According to DD-r²SCAN, arsenic on the oxygen site in monoclinic ZrO₂ (P2₁/c, #14) (on the O site with 4 Zr neighbours at a mean 2.21 Å, net spin 1 μB at charge +4 and 0 μB at charge +3) (remark: it has rearranged away from the named sites; one charge is never the lowest (negative U); the host also self-traps holes; such values missed their lab check) has a photoluminescence linewidth at 0 K for recombination of a valence-band hole with the defect in charge state +3 of 0.49 eV.

According to DD-r²SCAN, carbon on the oxygen site in polar orthorhombic HfO₂ (Pca2₁, #29) (on the O site with 4 Hf neighbours at a mean 2.18 Å, net spin 0 μB at charge +6 and 1 μB at charge +5, in a metastable form at charge +6) (remark: it has rearranged away from the named sites; one charge is never the lowest (negative U); an unsure charge correction; a lower structure may be missing; such values missed their lab check) has an emission FWHM at 0 K for electron capture in charge state +6 of 0.54 eV.

At the HSE06 level, bismuth on the aluminum site in corundum (Al₂O₃) (net spin 1 μB at charge -1 and 0 μB at charge -2) (remark: such values missed their lab check) shows a photoluminescence linewidth at 0 K for recombination of a valence-band hole with the defect in charge state -2 of 0.68 eV.

At the DD-r²SCAN level, a defect pair of a substitutional gold dopant and an interstitial manganese atom in Si (net spin 4 μB at charge 0 and 5 μB at charge -1) (remark: such values missed their lab check) shows an emission FWHM at 0 K for electron capture in charge state 0 of 0.09 eV and a photoluminescence linewidth at 0 K for recombination of a valence-band hole with the defect in charge state -1 of 0.10 eV.

According to HISS, a substitutional manganese dopant in cubic diamond (C) (net spin 1 μB at charge 0 and 0 μB at charge -1) (remark: such values missed their lab check) has an emission FWHM at 0 K for electron capture in charge state 0 of 0.13 eV and a photoluminescence linewidth at 0 K for recombination of a valence-band hole with the defect in charge state -1 of 0.12 eV.

According to HSE06, silver on the tin site in cassiterite (SnO₂) (net spin 2 μB at charge -1 and 1 μB at charge -2) (remark: such values missed their lab check) has a photoluminescence linewidth at 0 K for recombination of a valence-band hole with the defect in charge state -2 of 0.50 eV.

According to DD-r²SCAN, a defect pair of oxygen on the nitrogen site and a missing nitrogen atom in GaN (net spin 0 μB at charge +2 and 1 μB at charge +1, in a metastable form at charge +2) (remark: the pair isn't bound at some charges; such values missed their lab check) has a photoluminescence linewidth at 0 K for recombination of a valence-band hole with the defect in charge state +1 of 0.41 eV.

At the HISS level, a missing zinc atom in cubic ZnS (net spin 1 μB at charge -1 and 0 μB at charge -2) (remark: one charge is never the lowest (negative U); such values missed their lab check) shows an emission FWHM at 0 K for electron capture in charge state -1 of 0.27 eV and a photoluminescence linewidth at 0 K for recombination of a valence-band hole with the defect in charge state -2 of 0.20 eV.

According to HSE06, a vacancy of Ga in zinc-blende GaP (F-43m) (net spin 3 μB at charge 0 and 2 μB at charge -1) (remark: the spin is unsure; such values missed their lab check) has an emission FWHM at 0 K for electron capture in charge state 0 of 0.17 eV and a photoluminescence linewidth at 0 K for recombination of a valence-band hole with the defect in charge state -1 of 0.14 eV.

According to r²SCAN, carbon on the silicon site in β-Si₃N₄ (P6₃/m, #176) (net spin 1 μB at charge -1 and 0 μB at charge -2) (remark: one charge is never the lowest (negative U); such values missed their lab check) has a photoluminescence linewidth at 0 K for recombination of a valence-band hole with the defect in charge state -2 of 0.80 eV.

According to r²SCAN, an interstitial titanium atom in GaAs (net spin 2 μB at charge +2 and 3 μB at charge +1) (remark: such values missed their lab check) has an emission FWHM at 0 K for electron capture in charge state +2 of 0.11 eV and a photoluminescence linewidth at 0 K for recombination of a valence-band hole with the defect in charge state +1 of 0.10 eV.

At the DD-r²SCAN level, bismuth on the gallium site in β-Ga₂O₃ (on the Ga site with 6 O neighbours at a mean 2.00 Å, net spin 0 μB at charge +2 and 1 μB at charge +1) (remark: such values missed their lab check) shows an emission FWHM at 0 K for electron capture in charge state +2 of 0.62 eV.